DFT results

Compound; Symmetry; Case; Theory; Calculated E_g [eV]
Hf2Zr3S7Se3; Cm; sheet, 2 layers; r²SCAN+D3(BJ); 1.07